First-principles data

r2SCAN meta-GGA gives the amorphous SiO2/HfO2 interface modified by a layer of beryllium oxide (remark: a learned potential made the glass) a threshold voltage shift of 0.151 V, a thickness increment Δt of 1.14 Å and an excess energy per cation over the crystalline oxide of 0.498 eV.
r2SCAN meta-GGA gives amorphous SiO2/HfO2 with an oxide layer of La (remark: a learned potential made the glass) a threshold voltage shift of -0.573 V and a thickness increment Δt of 2.96 Å.
r2SCAN meta-GGA predicts that amorphous SiO2/HfO2 with a mixed-oxide dipole layer (50% Tc, 50% Zr) (remark: a learned potential made the glass) has a threshold voltage shift of -0.259 V, a thickness increment Δt of 4.34 Å and an excess energy per cation over the crystalline oxide of 0.161 eV.
r2SCAN meta-GGA gives amorphous SiO2/HfO2 with a mixed-oxide dipole layer (50% Al, 50% Li) (remark: a learned potential made the glass) a threshold voltage shift of -0.560 V, a thickness increment Δt of 1.45 Å and an excess energy per cation over the crystalline oxide of -0.157 eV.
r2SCAN meta-GGA gives amorphous SiO2/HfO2 with an oxide layer of 75% Ge and 25% In (remark: a learned potential made the glass) a threshold voltage shift of -0.107 V, a thickness increment Δt of 2.64 Å and an excess energy per cation over the crystalline oxide of 0.327 eV.
r2SCAN meta-GGA gives amorphous SiO2/HfO2 with an oxide layer of 75% Ta and 25% Nd (remark: a learned potential made the glass) a threshold voltage shift of -0.137 V, a thickness increment Δt of 3.15 Å and an excess energy per cation over the crystalline oxide of -0.027 eV.
r2SCAN meta-GGA gives amorphous SiO2/HfO2 with a mixed-oxide dipole layer (75% La, 25% Be) (remark: a learned potential made the glass) a threshold voltage shift of -0.588 V, a thickness increment Δt of 2.47 Å and an excess energy per cation over the crystalline oxide of -0.285 eV.
r2SCAN meta-GGA gives amorphous SiO2/HfO2 with a mixed-oxide dipole layer (75% Y, 25% B) (remark: a learned potential made the glass) a threshold voltage shift of -0.289 V, a thickness increment Δt of 2.43 Å and an excess energy per cation over the crystalline oxide of -0.055 eV.
r2SCAN meta-GGA predicts that amorphous SiO2/HfO2 with a mixed-oxide dipole layer (50% Ac, 50% Tm) (remark: a learned potential made the glass) has a threshold voltage shift of -0.462 V, a thickness increment Δt of 2.91 Å and an excess energy per cation over the crystalline oxide of -0.278 eV.
r2SCAN meta-GGA gives amorphous SiO2/HfO2 with an oxide layer of 75% Ge and 25% Nb (remark: a learned potential made the glass) a threshold voltage shift of -0.084 V, a thickness increment Δt of 2.88 Å and an excess energy per cation over the crystalline oxide of 0.267 eV.
r2SCAN meta-GGA predicts that amorphous SiO2/HfO2 with a mixed-oxide dipole layer (50% Bi, 50% Ti) (remark: a learned potential made the glass) has a threshold voltage shift of -0.338 V, a thickness increment Δt of 2.81 Å and an excess energy per cation over the crystalline oxide of -0.184 eV.
r2SCAN meta-GGA gives amorphous SiO2/HfO2 with a mixed-oxide dipole layer (75% Ra, 25% Nd) (remark: a learned potential made the glass) a threshold voltage shift of -1.11 V, a thickness increment Δt of 3.46 Å and an excess energy per cation over the crystalline oxide of -1.00 eV.
r2SCAN meta-GGA predicts that amorphous SiO2/HfO2 with an oxide layer of 75% Lu and 25% Sc (remark: a learned potential made the glass) has a threshold voltage shift of -0.256 V, a thickness increment Δt of 2.39 Å and an excess energy per cation over the crystalline oxide of 0.218 eV.
r2SCAN meta-GGA predicts that amorphous SiO2/HfO2 with a mixed-oxide dipole layer (50% Gd, 50% Ta) (remark: a learned potential made the glass) has a threshold voltage shift of -0.164 V, a thickness increment Δt of 3.01 Å and an excess energy per cation over the crystalline oxide of -0.075 eV.
r2SCAN meta-GGA gives amorphous SiO2/HfO2 with a mixed-oxide dipole layer (75% Mg, 25% Al) (remark: a learned potential made the glass) a threshold voltage shift of -0.286 V, a thickness increment Δt of 1.61 Å and an excess energy per cation over the crystalline oxide of 0.120 eV.
r2SCAN meta-GGA predicts that amorphous SiO2/HfO2 with a mixed-oxide dipole layer (75% Sn, 25% Mg) (remark: a learned potential made the glass) has a threshold voltage shift of -0.098 V, a thickness increment Δt of 2.43 Å and an excess energy per cation over the crystalline oxide of 0.625 eV.
r2SCAN meta-GGA predicts that amorphous SiO2/HfO2 with a mixed-oxide dipole layer (75% Y, 25% Zr) (remark: a learned potential made the glass) has a threshold voltage shift of -0.306 V, a thickness increment Δt of 2.59 Å and an excess energy per cation over the crystalline oxide of 0.037 eV.
r2SCAN meta-GGA gives amorphous SiO2/HfO2 with a mixed-oxide dipole layer (75% Be, 25% Ce) (remark: a learned potential made the glass) a threshold voltage shift of -0.100 V, a thickness increment Δt of 1.58 Å and an excess energy per cation over the crystalline oxide of 0.473 eV.
r2SCAN meta-GGA predicts that amorphous SiO2/HfO2 with an oxide layer of 50% In and 50% Mo (remark: a learned potential made the glass) has a threshold voltage shift of -0.236 V, a thickness increment Δt of 3.47 Å and an excess energy per cation over the crystalline oxide of 0.106 eV.
r2SCAN meta-GGA predicts that amorphous SiO2/HfO2 with an oxide layer of 50% Al and 50% Sr (remark: a learned potential made the glass) has a threshold voltage shift of -0.576 V, a thickness increment Δt of 2.22 Å and an excess energy per cation over the crystalline oxide of -0.547 eV.
r2SCAN meta-GGA predicts that amorphous SiO2/HfO2 with a mixed-oxide dipole layer (75% Ag, 25% La) (remark: a learned potential made the glass) has a threshold voltage shift of -0.851 V, a thickness increment Δt of 2.15 Å and an excess energy per cation over the crystalline oxide of -0.154 eV.
r2SCAN meta-GGA gives amorphous SiO2/HfO2 with a mixed-oxide dipole layer (75% Gd, 25% In) (remark: a learned potential made the glass) a threshold voltage shift of -0.324 V, a thickness increment Δt of 2.60 Å and an excess energy per cation over the crystalline oxide of -0.034 eV.
r2SCAN meta-GGA predicts that amorphous SiO2/HfO2 with an oxide layer of 50% Cs and 50% V (remark: a learned potential made the glass) has a threshold voltage shift of -1.32 V, a thickness increment Δt of 3.79 Å and an excess energy per cation over the crystalline oxide of -1.51 eV.
r2SCAN meta-GGA predicts that amorphous SiO2/HfO2 with a mixed-oxide dipole layer (75% Al, 25% La) (remark: a learned potential made the glass) has a threshold voltage shift of -0.220 V, a thickness increment Δt of 2.21 Å and an excess energy per cation over the crystalline oxide of 0.110 eV.
r2SCAN meta-GGA predicts that amorphous SiO2/HfO2 with a mixed-oxide dipole layer (75% Mg, 25% Hg) (remark: a learned potential made the glass) has a threshold voltage shift of -0.626 V, a thickness increment Δt of 1.74 Å and an excess energy per cation over the crystalline oxide of 0.056 eV.
r2SCAN meta-GGA gives amorphous SiO2/HfO2 with an oxide layer of 75% Yb and 25% Nd (remark: a learned potential made the glass) a threshold voltage shift of -0.315 V, a thickness increment Δt of 2.51 Å and an excess energy per cation over the crystalline oxide of 0.011 eV.
r2SCAN meta-GGA predicts that amorphous SiO2/HfO2 with an oxide layer of 75% Na and 25% Al (remark: a learned potential made the glass) has a threshold voltage shift of -1.24 V, a thickness increment Δt of 1.65 Å and an excess energy per cation over the crystalline oxide of -0.960 eV.
r2SCAN meta-GGA gives amorphous SiO2/HfO2 with a mixed-oxide dipole layer (75% P, 25% Al) (remark: a learned potential made the glass) a threshold voltage shift of -0.291 V, a thickness increment Δt of 3.42 Å and an excess energy per cation over the crystalline oxide of -0.634 eV.
r2SCAN meta-GGA predicts that amorphous SiO2/HfO2 with a mixed-oxide dipole layer (75% Ca, 25% Ta) (remark: a learned potential made the glass) has a threshold voltage shift of -0.648 V, a thickness increment Δt of 2.31 Å and an excess energy per cation over the crystalline oxide of -0.560 eV.
r2SCAN meta-GGA predicts that amorphous SiO2/HfO2 with a mixed-oxide dipole layer (75% Nd, 25% Ac) (remark: a learned potential made the glass) has a threshold voltage shift of -0.567 V, a thickness increment Δt of 2.87 Å and an excess energy per cation over the crystalline oxide of -0.444 eV.
r2SCAN meta-GGA gives amorphous SiO2/HfO2 with a mixed-oxide dipole layer (75% Ge, 25% Eu) (remark: a learned potential made the glass) a threshold voltage shift of -0.130 V, a thickness increment Δt of 2.66 Å and an excess energy per cation over the crystalline oxide of 0.190 eV.
r2SCAN meta-GGA gives amorphous SiO2/HfO2 with a mixed-oxide dipole layer (50% Nb, 50% Tb) (remark: a learned potential made the glass) a threshold voltage shift of -0.138 V, a thickness increment Δt of 2.98 Å and an excess energy per cation over the crystalline oxide of -0.126 eV.